DFT results

Crystal & Symmetry & Case & Theory & Remark & Result \\
\hline
TiSi2O6 & C222 & indium substitutional on titanium, 1 out of 4 & PBE & - & lattice constant a 5.177 Å; lattice constant b 9.653 Å; lattice constant c 5.883 Å; mean distance from the doped site to its 4 nearest neighbours 2.030 Å; change in volume per atom 2.143 % \\
(001) Ga3Fe surface & P4_2/mnm & d_slab = 16.2 Å & PBEsol & - & largest spin moment on one atom 1.177 μB \\
(110) NbTa surface & Pm-3m & d_slab = 9.3 Å & PBEsol & - & surface energy 2.4 J/m² \\
(11-20) Al3NiPt surface & P3m1 & d_slab = 4.1 Å & r²SCAN+rVV10 & doubtful: it includes the strain energy of another functional's geometry & surface energy 1.9 J/m² \\